Calculated properties

an isolated pair of neutral Zn and Hf atoms, lowest electronic state found | scalar-relativistic r²SCAN | energy gap between the two lowest electronic configurations found at 2.4 Å: 0.24 eV | energy gap between the two lowest electronic configurations found at 2.6 Å: 0.23 eV
a-Si$_3$N$_4$ slab terminated by NH$_2$ (4.3 nm⁻²) and NH (4.3 nm⁻²), reaction N-H* + HfCp(NMe2)3 → N-Hf(C5H5)(NMe2)2* + HNMe2 (HfCp(NMe2)3 = (cyclopentadienyl)tris(dimethylamido)hafnium) at a full inhibitor layer of acetylacetone (enol) (bound by Hacac + NH2* → C5H7O2* + NH3; 3.4 per nm²), less one molecule per cell,, cell footprint 1.16 nm², gas pressure set to 10 Pa | transition-state theory on HSE06-D3(BJ)//r²SCAN+rVV10 (remark: not checked against measurements; from a constrained structure, not a true saddle; its edge-sharing tetrahedra may be unusually reactive; one patch of a glass that a learned potential made; the slab has a lower form; with estimated vibrations) | k$_B$ T² d ln k/dT for the reaction from the adsorbed state at 250 °C: 2.28 eV | base-10 logarithm of the unimolecular rate constant from the adsorbed state in s⁻¹ at 250 °C: -11.0 | log10 γ (γ = reaction probability per collision) at 250 °C: -22.7
amorphous SiO$_2$ with an amorphous Hf$_{0.5}$Zr$_{0.5}$O$_2$ overlayer, Zr atom (bonded to 7 O at 2.04 to 2.79 Å; 3.7 Å into the amorphous Hf0.5Zr0.5O2 from the interface) in a stack | hybrid DFT (HSE06) (remark: one small model of the interface) | net charge on Zr from ground-state IAO population analysis: 1.65 e
cobalt monosilicide (CoSi) (P2$_1$3, cubic), (201) slab, outer planes as cut: Co/Co/Si/Si at depths of 0.0/0.2/0.3/0.6 Å | rev-vdW-DF2 (remark: not checked against measurements) | vacuum work function: 4.6 eV [lab value: CoSi (P213): work function 4.87 eV (polycrystal)]
antipolar orthorhombic (Pbca) ZrO2 with Gd on 3.12% of the cation sites and F on 1.56% of the anion sites, stress-free, one quasi-random Zr31GdO63F cell | HSE06 on r²SCAN+rVV10 geometries (remark: not checked against measurements; 4f levels left out) | highest occupied electronic level measured from that of the polar Pca2_1 structure, with energies lined up at the anions: -0.12 eV | conduction band edge relative to that of the polar Pca21 phase, with levels aligned at the anions: -0.18 eV
an isolated pair of neutral Cl and Ag atoms, lowest electronic state found, positive if the Ag end is positive | scalar-relativistic r²SCAN | dipole at 0.25 Å internuclear separation: -0.59 D | dipole at 0.3 Å internuclear separation: -0.21 D | dipole at 0.35 Å internuclear separation: -1.56 D | dipole at 0.4 Å internuclear separation: -2.22 D | dipole at 0.45 Å internuclear separation: -3.30 D | dipole at 0.5 Å internuclear separation: -2.16 D
gas-phase dissociative electron attachment e⁻ + Hhfac → CF3C(OH)CHCO + CF3⁻, parent molecule: hexafluoroacetylacetone (enol) | B2GP-PLYP-D3(BJ)//ωB97X-D3(BJ) (remark: not checked against measurements) | thermochemical threshold at 0 K: 1.99 eV
the reaction Mo(PF3)3* → Mo(PF3)2* + PF3* on Si-terminated tetragonal MoSi2(112) | r²SCAN+rVV10//rev-vdW-DF2 (remark: the same calculation in rev-vdW-DF2 missed its lab check) | forward barrier E$_a$,fwd, referenced to the adsorbed reactant: 1.10 eV
zirconium diboride (ZrB$_2$) (P6/mmm, hexagonal), 1/3[2$\bar{1}$$\bar{1}$0](01$\bar{1}$1) slip, glide plane in the 1.45 Å interlayer gap | LDA on r²SCAN geometries (remark: not checked against measurements) | unstable stacking fault energy γ$_{usf}$ with in-plane relaxation also allowed: 3281 mJ/m²
gas-phase electron-impact dissociative ionization FeH + e⁻ → Fe⁺ + H + 2e⁻ | PBE0-D3(BJ)//ωB97X-D3(BJ) (remark: not checked against measurements; a ground state's spin is unsure) | thermochemical threshold at 0 K: 9.67 eV
a stack of MoS2, WS2 and MoS2 (bottom to top) in AbA BcB CbC stacking, sites lettered from the bottom, anions in capitals, strained to a common lattice | DFT (LDA) (remark: not checked against measurements) | distance between neighboring atomic planes at the interface of layers 1 and 2 from the bottom: 2.921 Å | distance between neighboring atomic planes at the interface of layers 2 and 3 from the bottom: 2.934 Å
hydrogen ingress at the (111) face of rhodium, H_ads → H_sub for the weakest-bound of 6 adatoms per cell (10.6 atoms nm⁻²), minimum-energy sites, subsurface site taken within the first 2.15 Å, coadsorbates staying on the surface | r²SCAN+rVV10 on rescaled rev-vdW-DF2 geometries (remark: not checked against measurements; the slab may have a lower magnetic state) | overall ΔE‡ (no ZPE correction): 0.85 eV
P42/nmc HfO$_2$ containing 12.5 cation% Al, 6.25 cation% Si and compensating vacancies on 3.12% of O sites, fully relaxed, single Hf$_{26}$Al$_4$Si$_2$O$_{62}$ SQS | DFT (r2SCAN) (remark: the same calculation in r2SCAN+rVV10 missed its lab check; the tetragonal cell is distorted, and is tetragonal only on average) | average clamped static dielectric constant: 25.8 | minimum principal value of the static relative permittivity tensor at fixed strain: 17.9 | ε$_2$^S (static, ε$_1$^S ≤ ε$_2$^S ≤ ε$_3$^S, principal values): 24.9 | greatest principal value of the static relative permittivity tensor at zero strain change: 34.4
Cl atom elimination from SbCl$_2$(NCO) upon gas-phase electron capture to leave the SbCl(NCO)⁻ anion | ωB97M-V//ωB97X-D3(BJ) (remark: not checked against measurements) | thermochemical threshold at 0 K: 1.40 eV
breakdown of Ti(NH2)I4 already adsorbed on N/Ti-terminated TiN(100) into TiI4* and NH2* | harmonic transition-state theory on optB88-vdW//rev-vdW-DF2 (remark: the same calculation in rev-vdW-DF2 missed its lab check on barriers; an adsorbed state has a lower form, perhaps behind a barrier; a lower minimum than the products' lies just after the saddle) | common logarithm of the rate constant of the back reaction in s⁻¹ per site, at 300 °C and unit coverages: 13.1
amorphous InGaZnO_x (In/Ga/Zn molar ratio 10/1/1), In atom (bonded to 6 O; to 4 O without the defect; 2.56 Å from the defect) at interstitial H (charge -1; as a hydroxyl; nearest metals Zn at 2.5 Å, In at 2.6 Å, In at 2.6 Å, In at 3.0 Å and In at 3.3 Å) | HSE06 on r²SCAN geometries (remark: such values missed their lab check, which had only other elements; a learned potential made the glass; it may ionize in a larger cell; metals trap two of the electrons, and in HSE06 such forms are almost never as stable as charge +1) | nuclear quadrupole interaction constant C_Q(¹¹⁵In): 393 MHz